Computed values

Bi at the Σ9 (221)[1-10] symmetric tilt grain boundary in fcc Au, one solute atom per 0.77 nm² by r²SCAN (remark: this method missed its lab check) -> energy change on moving the solute from a substitutional site in bulk Au to the most stable segregation site -0.49 eV